Calculated properties

CoF6Tl (P-1) by r2SCAN+U -> formation energy -2.05 eV/atom
CFe2O5 (Cc) by DFT (PBE) -> formation energy -1.25 eV/atom
BeNaSb (P4/nmm) by HSEsol -> formation energy -0.24 eV/atom
Cl8ScTi3 (P2) by r2SCAN+U+rVV10 -> formation energy -1.95 eV/atom
IrNiO6Sr3 (R-3c) by r2SCAN meta-GGA -> formation energy -2.15 eV/atom
LuYCl6 (Cc) by r2SCAN+rVV10 -> formation energy -2.65 eV/atom
BrCl5Pd3 (P1) by r2SCAN+rVV10 -> formation energy -0.63 eV/atom
I6ThZr2 (P63/mcm) by r2SCAN+rVV10 -> formation energy -1.07 eV/atom
PrPd2Si2 (I4/mmm) by DFT (PBE) -> formation energy -0.93 eV/atom
CoFeO6Sr2 (I4/mmm) by r2SCAN meta-GGA -> formation energy -2.12 eV/atom
Ba3Cr2O8 (R-3m) by r2SCAN meta-GGA -> formation energy -2.73 eV/atom
LiMnSe2 (P-3m1) by r2SCAN meta-GGA -> formation energy -1.01 eV/atom